| Formula | Case | Theory | Remark | Indium-115 quadrupolar coupling C_Q [MHz] | ηQ |
|---|---|---|---|---|---|
| InGaZnO4 with an amorphous structure | In atom (with a share of the trapped electrons; neighbours O at 2.06, 2.22, 2.28 and 2.31 Å; nearest metal Ga at 2.62 Å; 1.58 Å from the defect) at an O vacancy (charge 0; the missing O was bonded to 2 In and 2 Ga; nearest metals In at 1.6 Å, Ga at 2.0 Å, Ga at 2.4 Å, In at 2.6 Å and Zn at 2.9 Å) | HSE06 on r2SCAN geometries | such values missed their lab check, which had only other elements; a learned potential made the glass | -365 | 0.24 |